Relaxed structures from a DFT study of Ca on Ga's site at the perfect basal screw dislocation in GaN (P63mc)

They can include metastable forms and reference structures, such as a clean host or a free molecule. Learned potentials proposed many of the starting structures, and made any amorphous part.

The defect in the dipole's cell (CaGa287N288, net moment 1 μB), relaxed in r2SCAN:
576
Lattice="16.6421 -15.5336 1.5917 16.5744 15.5336 -1.592 0 0 12.7345" pbc="T T T"
N 23.267 7.444 -0.675
Ga 10.363 8.088 -0.632
N 12.204 7.451 -0.478
Ga 21.431 8.092 -0.511
N 21.436 10.045 -0.489
Ga 12.22 10.648 -0.488
N 21.425 4.874 -0.408
Ga 12.218 5.5 -0.422
N 17.739 7.457 -0.406
Ga 15.899 8.089 -0.399
N 15.902 10.039 -0.399
Ga 17.74 10.679 -0.392
Ga 21.397 2.923 -0.264
N 15.904 4.863 -0.318
Ga 17.74 5.507 -0.327
N 17.738 12.63 -0.314
Ga 15.9 13.264 -0.289
N 12.204 2.263 -0.189
Ga 15.892 2.914 -0.154
N 17.724 2.273 -0.148
N 15.918 -0.319 0.124
N 21.369 -0.335 0.125
Ga 17.744 0.325 0.087
Ga 12.24 0.318 0.177
Ga 23.18 0.311 0.179
N 3.863 2.275 0.215
Ga 29.733 2.904 0.24
N 17.762 -2.906 0.302
Ga 15.924 -2.269 0.288
N 12.245 -2.918 0.388
Ga 21.438 -2.281 0.37
N 10.43 -0.323 0.378
N 23.264 -2.943 0.546
Ga 10.413 -2.267 0.536
N 25.992 2.208 0.452
Ga 23.296 -4.878 0.615
Ga 7.61 2.903 0.561
N 7.614 4.853 0.608
N 10.404 -5.498 0.663
Ga 26.042 5.493 0.66
N 27.008 -5.49 0.932
Ga 6.701 -4.846 0.946
N 9.43 7.445 0.943
Ga 24.2 8.09 0.895
N 6.691 -2.891 0.971
Ga 27.034 -2.325 0.996
N 27.123 -0.44 0.988
Ga 24.202 2.887 1.036
N 24.213 4.846 0.993
Ga 9.443 5.492 0.959
N 20.501 7.461 1.095
Ga 13.138 8.079 1.123
N 13.145 10.023 1.112
Ga 20.506 10.68 1.119
N 28.872 -2.949 1.211
Ga 4.856 -2.27 1.182
N 9.393 2.248 1.24
N 13.146 4.861 1.195
Ga 20.501 5.512 1.186
N 14.978 7.449 1.192
Ga 18.662 8.094 1.179
N 18.665 10.045 1.19
Ga 14.979 10.673 1.195
Ga 6.647 0.351 1.323
N 18.664 4.87 1.27
Ga 14.983 5.5 1.261
N 14.981 12.623 1.287
Ga 18.661 13.267 1.286
N 4.842 -0.319 1.399
Ga 28.841 0.304 1.42
N 20.475 2.272 1.375
Ga 13.135 2.913 1.393
Ga 18.648 2.92 1.423
N 32.544 -0.32 1.476
Ga 1.154 0.328 1.495
N 14.968 2.271 1.454
N 18.661 -0.319 1.705
Ga 14.996 0.322 1.701
Ga 20.481 0.331 1.694
N 14.998 -13.264 1.751
Ga 18.682 -12.613 1.765
N 24.027 -0.383 1.806
N 13.173 -0.323 1.784
N 28.79 2.252 1.826
Ga 4.797 2.926 1.845
N 18.698 -10.663 1.92
Ga 15.012 -10.034 1.938
N 15.006 -2.91 1.898
Ga 18.683 -2.269 1.885
N 13.178 -10.68 2.017
Ga 20.534 -10.024 2
N 15.007 -8.083 2
Ga 18.693 -7.44 2.006
N 18.693 -5.491 1.989
Ga 15.007 -4.859 1.992
N 20.521 -2.906 1.976
Ga 13.168 -2.272 1.953
Ga 9.445 0.32 1.961
N 6.592 2.244 2.026
Ga 26.971 2.939 2.05
N 20.532 -8.076 2.089
Ga 13.167 -7.447 2.073
N 13.17 -5.498 2.08
Ga 20.533 -4.858 2.05
Ga 24.178 -2.27 2.14
N 24.242 -5.485 2.244
N 9.463 -2.905 2.17
N 26.997 4.882 2.211
Ga 6.664 5.491 2.187
N 9.461 -8.087 2.253
Ga 24.237 -7.444 2.289
Ga 9.472 -4.855 2.268
N 7.633 -5.489 2.516
Ga 26.074 -4.826 2.508
N 23.268 7.452 2.506
Ga 10.364 8.091 2.546
N 26.056 -2.843 2.597
Ga 7.641 -2.255 2.552
N 10.387 4.852 2.591
Ga 23.272 5.498 2.595
N 12.204 7.451 2.706
Ga 21.432 8.094 2.672
N 21.435 10.047 2.694
Ga 12.218 10.661 2.695
N 3.924 -2.901 2.773
Ga 29.784 -2.276 2.829
N 7.689 -0.311 2.763
N 23.226 2.262 2.764
Ga 10.377 2.908 2.829
N 21.429 4.877 2.776
Ga 12.218 5.501 2.762
N 17.739 7.457 2.777
Ga 15.9 8.09 2.784
N 15.903 10.039 2.785
Ga 17.741 10.68 2.791
Ca 25.965 0.278 2.863
Ga 21.41 2.929 2.926
N 15.906 4.864 2.866
Ga 17.742 5.507 2.856
N 17.739 12.631 2.869
Ga 15.902 13.267 2.896
N 29.782 -0.323 3.012
Ga 3.906 0.34 3.039
N 12.203 2.263 2.994
N 17.726 2.275 3.037
Ga 15.893 2.915 3.03
N 2.083 -0.316 3.059
Ga 31.612 0.322 3.082
N 17.759 -13.259 3.335
N 15.921 -0.317 3.31
N 21.387 -0.321 3.349
Ga 17.749 0.328 3.279
Ga 23.172 0.357 3.325
Ga 15.926 -12.618 3.353
Ga 12.239 0.318 3.361
N 3.863 2.275 3.397
Ga 29.743 2.916 3.419
N 15.938 -10.669 3.516
Ga 17.773 -10.025 3.517
N 17.764 -2.904 3.489
Ga 15.926 -2.267 3.473
N 21.464 -10.657 3.593
Ga 12.253 -10.024 3.629
N 17.77 -8.076 3.592
Ga 15.93 -7.443 3.59
N 15.932 -5.493 3.585
Ga 17.77 -4.854 3.572
N 12.244 -2.917 3.572
Ga 21.446 -2.271 3.567
N 10.429 -0.323 3.562
N 12.241 -8.075 3.675
Ga 21.464 -7.443 3.691
N 21.465 -5.49 3.66
Ga 12.242 -4.865 3.677
Ga 10.412 -2.268 3.719
N 26.031 2.447 3.705
Ga 7.61 2.904 3.743
Ga 10.396 -7.451 3.832
N 10.403 -5.497 3.847
Ga 23.302 -4.846 3.813
N 23.286 -2.892 3.767
N 7.613 4.855 3.789
N 23.302 -8.087 3.858
Ga 26.049 5.485 3.856
N 27.012 -5.486 4.107
Ga 6.701 -4.846 4.13
Ga 9.443 5.493 4.141
N 9.43 7.447 4.124
Ga 24.203 8.087 4.08
N 6.691 -2.891 4.154
N 24.202 4.892 4.186
Ga 27.058 -2.263 4.278
Ga 24.232 2.937 4.251
N 20.502 7.463 4.279
Ga 13.136 8.084 4.306
N 13.142 10.032 4.294
Ga 20.505 10.682 4.302
N 28.877 -2.93 4.398
Ga 4.856 -2.27 4.365
N 9.392 2.248 4.423
N 13.147 4.86 4.377
Ga 14.982 5.502 4.444
Ga 20.504 5.514 4.371
N 14.976 7.452 4.375
Ga 18.663 8.095 4.362
N 18.666 10.045 4.374
Ga 14.98 10.673 4.379
Ga 6.646 0.351 4.506
N 18.665 4.873 4.454
N 14.987 12.622 4.473
Ga 18.662 13.268 4.47
N 4.841 -0.319 4.582
N 14.967 2.271 4.636
N 20.476 2.281 4.559
Ga 13.135 2.913 4.576
Ga 18.649 2.924 4.606
N 27.202 -0.373 4.667
N 32.545 -0.316 4.657
Ga 1.156 0.329 4.676
Ga 28.929 0.339 4.68
N 15.003 -13.262 4.931
Ga 18.682 -12.611 4.946
N 18.673 -0.315 4.896
Ga 14.996 0.322 4.885
Ga 20.493 0.346 4.905
N 13.173 -0.323 4.967
N 28.842 2.285 5.022
Ga 4.796 2.926 5.028
N 18.699 -10.661 5.102
Ga 15.015 -10.029 5.121
N 15.006 -2.908 5.082
Ga 13.168 -2.272 5.136
Ga 18.686 -2.265 5.072
N 24.344 -0.292 5.089
Ga 9.444 0.319 5.144
N 13.179 -10.667 5.198
Ga 20.535 -10.021 5.182
N 15.009 -8.078 5.183
Ga 18.694 -7.439 5.189
N 18.696 -5.489 5.173
Ga 15.008 -4.857 5.176
Ga 20.535 -4.854 5.236
N 20.523 -2.901 5.164
N 6.592 2.244 5.209
Ga 27.017 2.976 5.232
N 20.534 -8.072 5.27
Ga 13.171 -7.44 5.257
N 13.172 -5.493 5.264
N 9.465 -8.086 5.44
N 24.24 -5.492 5.427
N 9.462 -2.904 5.353
Ga 24.256 -2.242 5.357
N 27.01 4.912 5.432
Ga 6.663 5.489 5.37
Ga 24.234 -7.447 5.471
Ga 9.472 -4.855 5.451
N 7.633 -5.489 5.7
Ga 26.077 -4.859 5.691
Ga 7.641 -2.255 5.735
N 23.267 7.461 5.698
Ga 10.366 8.082 5.731
N 26.066 -2.912 5.791
N 10.387 4.851 5.774
Ga 23.269 5.509 5.785
N 7.688 -0.31 5.946
N 23.215 2.261 5.937
Ga 12.219 5.499 5.945
N 12.206 7.449 5.889
Ga 21.43 8.098 5.858
N 21.435 10.05 5.878
Ga 12.212 10.668 5.877
N 3.924 -2.9 5.957
Ga 29.796 -2.266 6.021
Ga 10.377 2.908 6.011
N 15.905 4.865 6.049
N 21.43 4.882 5.963
Ga 17.741 5.508 6.04
N 17.739 7.458 5.961
Ga 15.899 8.09 5.968
N 15.903 10.04 5.969
Ga 17.742 10.679 5.975
Ga 26.095 0.358 6.061
Ga 21.411 2.932 6.112
N 17.742 12.629 6.054
Ga 15.905 13.265 6.083
N 2.083 -0.315 6.243
N 29.851 -0.322 6.245
Ga 3.906 0.339 6.223
N 12.202 2.263 6.177
N 17.724 2.276 6.218
Ga 15.892 2.916 6.213
Ga 31.653 0.329 6.288
N 17.762 -13.258 6.517
Ga 15.931 -12.615 6.536
N 15.922 -0.317 6.494
N 21.46 -0.315 6.522
Ga 12.237 0.317 6.543
Ga 17.749 0.33 6.463
Ga 23.273 0.357 6.541
N 3.864 2.275 6.581
Ga 29.768 2.923 6.613
N 15.94 -10.666 6.699
Ga 17.775 -10.024 6.7
N 17.764 -2.903 6.672
Ga 15.926 -2.267 6.657
Ga 21.463 -2.267 6.749
N 10.428 -0.324 6.745
N 21.463 -10.657 6.775
Ga 12.266 -10.013 6.822
N 17.772 -8.075 6.775
Ga 15.932 -7.441 6.774
N 15.933 -5.491 6.769
N 21.47 -5.488 6.843
Ga 17.77 -4.854 6.755
N 12.244 -2.917 6.755
N 26.015 2.26 6.801
N 12.247 -8.067 6.86
Ga 21.465 -7.441 6.875
Ga 12.243 -4.864 6.862
N 23.301 -2.884 6.944
Ga 10.412 -2.268 6.903
Ga 7.609 2.902 6.926
N 23.302 -8.091 7.041
Ga 10.399 -7.448 7.015
N 10.404 -5.494 7.031
Ga 23.308 -4.842 6.993
N 7.612 4.851 6.972
Ga 26.051 5.513 7.044
N 27.015 -5.501 7.293
Ga 6.701 -4.845 7.313
N 6.691 -2.89 7.338
Ga 9.442 5.488 7.325
N 9.429 7.44 7.308
Ga 24.2 8.097 7.268
Ga 27.027 -2.263 7.42
Ga 24.218 2.91 7.421
N 24.22 4.863 7.365
Ga 4.856 -2.27 7.549
N 20.501 7.464 7.463
Ga 13.136 8.085 7.487
Ga 18.662 8.095 7.546
N 13.14 10.034 7.474
Ga 20.506 10.681 7.487
N 28.857 -2.917 7.576
N 27.062 -0.324 7.644
N 9.392 2.248 7.606
N 13.146 4.858 7.56
N 18.663 4.872 7.637
Ga 14.981 5.502 7.627
Ga 20.5 5.515 7.554
N 14.975 7.452 7.558
N 18.666 10.045 7.558
Ga 14.978 10.673 7.561
Ga 6.647 0.351 7.69
N 20.471 2.276 7.736
N 14.979 12.622 7.655
Ga 18.664 13.267 7.655
N 4.841 -0.318 7.766
Ga 28.871 0.321 7.825
N 14.966 2.271 7.818
Ga 13.134 2.912 7.759
Ga 18.647 2.922 7.788
N 32.563 -0.321 7.859
Ga 1.167 0.329 7.868
N 15.025 -13.257 8.124
Ga 18.683 -12.612 8.131
N 13.17 -0.323 8.15
N 18.687 -0.315 8.071
Ga 14.993 0.322 8.066
Ga 20.515 0.338 8.07
N 28.822 2.267 8.19
Ga 4.796 2.925 8.212
N 18.698 -10.661 8.286
Ga 15.024 -10.027 8.309
N 15.004 -2.909 8.264
N 20.527 -2.903 8.339
Ga 13.167 -2.272 8.32
Ga 18.689 -2.266 8.252
N 24.301 -0.306 8.319
Ga 9.445 0.319 8.328
N 13.191 -10.665 8.389
Ga 20.535 -10.022 8.365
N 15.012 -8.077 8.368
Ga 13.171 -7.442 8.445
Ga 18.695 -7.439 8.372
N 18.696 -5.49 8.355
Ga 15.008 -4.858 8.36
Ga 20.536 -4.855 8.417
N 6.592 2.243 8.393
Ga 26.993 2.912 8.385
N 20.534 -8.074 8.451
N 13.171 -5.494 8.45
N 9.463 -2.904 8.537
N 9.462 -8.073 8.629
N 24.241 -5.496 8.607
Ga 9.473 -4.854 8.636
Ga 24.247 -2.253 8.551
N 26.996 4.855 8.591
Ga 6.662 5.484 8.553
Ga 24.234 -7.451 8.653
N 7.633 -5.483 8.886
Ga 26.078 -4.861 8.868
Ga 7.641 -2.255 8.92
N 23.267 7.449 8.878
Ga 10.366 8.076 8.913
N 26.065 -2.912 8.957
N 10.387 4.85 8.958
Ga 23.27 5.494 8.964
Ga 21.431 8.094 9.041
N 3.926 -2.901 9.141
N 7.688 -0.31 9.13
N 23.2 2.249 9.115
N 21.427 4.878 9.144
Ga 12.22 5.497 9.128
N 12.207 7.446 9.07
N 17.738 7.458 9.144
N 21.436 10.047 9.063
Ga 12.21 10.662 9.061
Ga 29.783 -2.274 9.2
Ga 26.038 0.325 9.195
Ga 10.377 2.907 9.195
N 15.903 4.864 9.232
Ga 17.739 5.508 9.223
Ga 15.899 8.089 9.151
N 15.902 10.039 9.151
Ga 17.741 10.679 9.159
N 17.739 12.629 9.237
Ga 21.4 2.927 9.291
Ga 15.901 13.264 9.263
N 2.091 -0.317 9.433
N 29.8 -0.327 9.394
Ga 3.91 0.34 9.409
N 12.203 2.263 9.362
N 17.72 2.274 9.399
Ga 15.89 2.915 9.395
Ga 31.621 0.322 9.461
Ga 17.746 0.327 9.634
N 17.768 -13.258 9.706
Ga 15.938 -12.615 9.729
N 15.919 -0.319 9.672
N 21.437 -0.323 9.707
Ga 12.238 0.318 9.727
N 17.761 -2.907 9.849
Ga 15.925 -2.269 9.838
Ga 23.244 0.347 9.758
N 3.866 2.275 9.767
Ga 29.745 2.909 9.793
N 15.943 -10.667 9.888
Ga 17.778 -10.025 9.886
Ga 17.769 -4.856 9.937
N 12.244 -2.917 9.94
Ga 21.453 -2.275 9.931
N 10.429 -0.323 9.929
N 21.462 -10.66 9.958
Ga 12.255 -10.032 10.002
N 12.24 -8.082 10.044
N 17.772 -8.076 9.959
Ga 15.932 -7.443 9.959
N 15.932 -5.493 9.953
N 21.465 -5.497 10.025
Ga 12.243 -4.864 10.047
N 25.993 2.241 9.967
Ga 21.463 -7.448 10.057
N 23.288 -2.902 10.123
Ga 10.412 -2.267 10.087
Ga 7.61 2.903 10.111
N 23.3 -8.098 10.222
Ga 10.399 -7.445 10.203
N 10.404 -5.494 10.217
Ga 23.303 -4.856 10.174
N 7.613 4.853 10.158
Ga 26.048 5.485 10.218
Ga 24.202 8.087 10.449
N 27.014 -5.509 10.471
Ga 6.701 -4.844 10.499
N 6.692 -2.89 10.523
N 24.214 4.852 10.546
Ga 9.444 5.489 10.511
N 9.432 7.441 10.494
Ga 27.018 -2.282 10.589
Ga 24.202 2.9 10.596
N 20.5 7.462 10.646
Ga 4.856 -2.27 10.734
N 27.039 -0.341 10.736
N 13.146 4.859 10.745
Ga 20.499 5.513 10.737
N 14.976 7.45 10.743
Ga 13.136 8.079 10.67
Ga 18.661 8.094 10.73
N 13.141 10.025 10.655
N 18.665 10.045 10.742
Ga 14.978 10.671 10.745
Ga 20.505 10.68 10.67
N 28.853 -2.925 10.761
N 9.393 2.248 10.791
N 18.661 4.872 10.82
Ga 14.982 5.5 10.812
N 14.98 12.619 10.836
Ga 18.661 13.267 10.837
Ga 6.648 0.351 10.875
N 20.462 2.274 10.917
Ga 13.134 2.912 10.944
N 4.843 -0.319 10.952
N 32.551 -0.321 11.029
Ga 1.159 0.328 11.047
Ga 28.844 0.306 10.996
N 14.968 2.27 11.003
Ga 18.64 2.922 10.97
N 18.657 -0.321 11.247
Ga 14.995 0.321 11.249
Ga 20.477 0.334 11.24
N 15.007 -13.263 11.303
Ga 18.685 -12.612 11.318
N 13.172 -0.323 11.334
N 15.005 -2.911 11.448
Ga 18.681 -2.27 11.432
N 28.803 2.252 11.373
Ga 4.797 2.926 11.397
N 18.699 -10.663 11.472
Ga 15.015 -10.032 11.492
Ga 20.535 -10.025 11.55
N 18.691 -5.494 11.538
Ga 15.007 -4.86 11.543
N 20.513 -2.915 11.516
Ga 13.168 -2.271 11.503
N 24.275 -0.325 11.485
Ga 9.446 0.32 11.512
N 13.18 -10.677 11.571
N 15.008 -8.082 11.552
N 20.533 -8.078 11.635
Ga 13.167 -7.45 11.628
Ga 18.693 -7.442 11.557
N 13.17 -5.5 11.633
Ga 20.531 -4.864 11.599
N 6.593 2.244 11.578
Ga 26.972 2.888 11.576
N 9.463 -2.904 11.721
Ga 24.232 -2.275 11.726
Ga 6.664 5.488 11.741
N 9.464 -8.093 11.808
Ga 24.233 -7.464 11.834
N 24.235 -5.516 11.785
Ga 9.471 -4.854 11.82
N 26.987 4.837 11.772
Ga 26.069 -4.88 12.044
N 7.634 -5.491 12.068
N 26.048 -2.941 12.119
Ga 7.641 -2.254 12.104
N 10.388 4.851 12.143
Ga 23.269 5.489 12.148
N 3.924 -2.901 12.324
N 7.69 -0.31 12.315
Ga 26.019 0.284 12.335
N 23.191 2.234 12.293
Ga 29.784 -2.28 12.382
Ga 10.378 2.907 12.38
N 2.084 -0.317 12.613
N 29.809 -0.331 12.553
Ga 3.906 0.34 12.592
Ga 31.623 0.323 12.636
N 17.76 -13.259 12.888
Ga 15.927 -12.618 12.908
N 15.939 -10.67 13.069
N 21.464 -10.658 13.144
Ga 17.774 -10.027 13.069
N 17.77 -8.078 13.144
Ga 15.93 -7.444 13.142
N 15.931 -5.495 13.137
Ga 17.769 -4.857 13.122
Ga 12.246 -10.042 13.184
N 12.237 -8.09 13.227
Ga 21.46 -7.452 13.242
N 21.455 -5.505 13.21
Ga 12.243 -4.865 13.229
N 23.301 -8.091 13.413
Ga 10.397 -7.45 13.383
